Computed values

| Compound | Case | Method | Remark | Log10 of the rate of crossing the barrier in s⁻¹ (from the gas at 1 Torr, per free site, 25 °C) | Log10 of the rate of crossing the barrier in s⁻¹ (from the gas at 1 Torr, per free site, 250 °C) | Log10 of the rate of crossing the barrier in s⁻¹ (from the gas at 1 Torr, per free site, 600 °C) | Log10 of the rate constant of crossing the barrier in s⁻¹ (from the adsorbed state, 25 °C) | Log10 of the rate constant of crossing the barrier in s⁻¹ (from the adsorbed state, 250 °C) | Log10 of the rate constant of crossing the barrier in s⁻¹ (from the adsorbed state, 600 °C) |
|---|---|---|---|---|---|---|---|---|---|
| amorphous-phase SiO₂, θ(F) = 4.1 nm⁻² | etch step (*O)2SiF2 + Cl2(g) → (*O)SiClF2 + *OCl (Cl2 breaking the Si-O back bond), at a site where one Si atom starts bonded to F at 1.56, F at 1.58, O at 1.60, O at 1.61 Å, 1.45 nm² cell | transition-state theory on r²SCAN+rVV10 | this method missed its lab check on barriers; a lower path may exist; one patch of a glass that a learned potential made; one site of one small amorphous model; the surface is metastable, as it has a lower form | -41.9 | -22.9 | -12.6 | -37.6 | -16.3 | -4.9 |